{"formula": "SrS3", "sg": "Aea2", "case": "(010) surface, 8.1 Å film", "xc": "LDA", "ionization potential (IP) [eV]": 5.16}
{"formula": "SrPdTe", "sg": "P-6m2", "case": "(11-20) face, 9.2 Å thick film", "xc": "sX-LDA", "remark": "doubtful: this k-mesh is coarse for a metal", "ionization potential (IP) [eV]": 4.27}
{"formula": "M-YTaO4", "sg": "C2/c", "case": "(110) face, 4.7 Å thick film", "xc": "HSE06", "ionization potential (IP) [eV]": 7.36}
{"formula": "Ga3BN3P", "sg": "P3m1", "case": "(11-20) face, 4.8 Å thick film", "xc": "r2SCAN", "ionization potential (IP) [eV]": 5.53}
{"formula": "In2Al3As5", "sg": "Cm", "case": "(010) face, 4.1 Å thick film", "xc": "PBEsol", "ionization potential (IP) [eV]": 5.43}
{"formula": "Bi2Te3", "sg": "Pnma", "case": "two-dimensional structure, 1L nanosheet", "experiment": "Bi2Te3 (R-3m): ionisation energy 5.3 eV (photoemission threshold)", "xc": "r²SCAN+D3(BJ)", "ionization potential (IP) [eV]": 5.42}
{"formula": "Ag2CdGeSe2Te2", "sg": "Fmm2", "case": "(110) face, 9.2 Å thick film", "xc": "PBEsol", "ionization potential (IP) [eV]": 5.18}
{"formula": "Ag2GeTe3", "sg": "Cmc21", "case": "(010) surface, 11.4 Å film", "xc": "PBEsol+D3(BJ)", "ionization potential (IP) [eV]": 4.97}
{"formula": "Mg2Cd3S2Se3", "sg": "Cm", "case": "(010) face, 8.4 Å thick film", "xc": "PBEsol", "ionization potential (IP) [eV]": 6.06}
{"formula": "SiN2", "sg": "Pa-3", "case": "(001) surface, 6.7 Å film", "xc": "HSEsol", "ionization potential (IP) [eV]": 6.67}
{"formula": "MoReS4", "sg": "Pm", "case": "two-dimensional structure, 1L nanosheet", "xc": "rev-vdW-DF2", "ionization potential (IP) [eV]": 4.64}
{"formula": "WSeTe", "sg": "Pmmn", "case": "two-dimensional structure, 2-layer", "xc": "LDA", "ionization potential (IP) [eV]": 4.88}